Compound; Case; Functional; Remark; Thermodynamic transition level ε(+2/0) relative to the valence band maximum of amorphous InGaZnO4 [eV]
N on O's site near the interface of amorphous SiO2 on amorphous InGaZnO4; 5.5 Å into the amorphous SiO2 from interface 1, at a site bonded to 2 Si; HISS; "one site in one model; not converged with the cell's size; the same calculation in HSE06 missed its lab check"; 1.77